Formula & Theory & Remark & Result \\
\hline
Fm-3m Au(111) on Pbcm PbO(100) & r2SCAN+rVV10 & this method failed a lab check: work of separation & work of separation (WoS) 0.748 J/m^2 \\
Pnnm Zr₂Se (010) covered by Fm3̄m platinum (111) & r2SCAN+rVV10 & - & work of separation (WoS) 4.45 J/m^2; closest atomic contact across the interface 2.51 angstrom; Φ(film) − Φ(substrate) 2.13 eV \\
Fm3̄m beryllium carbide (111) covered by P6₃/mmc molybdenum disulfide (0001) & r2SCAN+rVV10 & - & work of separation (WoS) 0.833 J/m^2; closest atomic contact across the interface 2.25 angstrom; interfacial dipole energy 1.04 eV \\
4H silicon carbide (112̄0) covered by Fm3̄m potassium fluoride (100) & r2SCAN+rVV10 & - & work of separation (WoS) 1.05 J/m^2; closest atomic contact across the interface 1.74 angstrom; interfacial dipole energy -4.52 eV \\
F4̄3m indium phosphide (100) covered by Fm3̄m titanium nitride (100) & r2SCAN+rVV10 & this method failed a lab check: work of separation & work of separation (WoS) 1.07 J/m^2 \\
Pnma YCuS₂ (100) covered by F4̄3m gallium arsenide (100) & r2SCAN+rVV10 & - & work of separation (WoS) 0.638 J/m^2; closest atomic contact across the interface 2.48 angstrom; interfacial dipole energy 0.216 eV \\
I4̄3d bismuth orthosilicate (110) covered by Pca2₁ hafnium oxide (110) & r2SCAN+rVV10 & - & work of separation (WoS) 1.56 J/m^2; closest atomic contact across the interface 1.99 angstrom; interfacial dipole energy 0.350 eV \\
F-43m AlP(110) on P-4m2 Si3Ge(112) [diamond structure (110)] & r2SCAN+rVV10 & - & work of separation (WoS) 2.64 J/m^2; closest atomic contact across the interface 2.29 angstrom; interfacial dipole energy -0.353 eV \\
P6₃/mcm Hf₅Al₃N (101̄0) covered by Fm3̄m palladium (100) & r2SCAN+rVV10 & - & work of separation (WoS) 5.34 J/m^2; closest atomic contact across the interface 2.38 angstrom; Φ(film) − Φ(substrate) 0.454 eV \\
gold (111) on a Ti-terminated titanium silicon carbide (0001) substrate & r2SCAN+rVV10 & - & interfacial cleavage energy 4.37 J/m^2; min(W_sep, 2γ_metal) 2.45 J/m^2; angle of contact 0 degrees; interfacial distance 2.23 angstrom \\
F-43m VFeSb(100) on P42/nmc ZrO2(001) & r2SCAN+rVV10 & - & work of separation (WoS) 1.26 J/m^2; closest atomic contact across the interface 1.84 angstrom; interfacial dipole energy -0.596 eV \\
R3̄m magnesium cyanamide (011̄2) covered by Pbcn dimolybdenum carbide (010) & r2SCAN+rVV10 & this method failed a lab check: work of separation & work of separation (WoS) 1.35 J/m^2 \\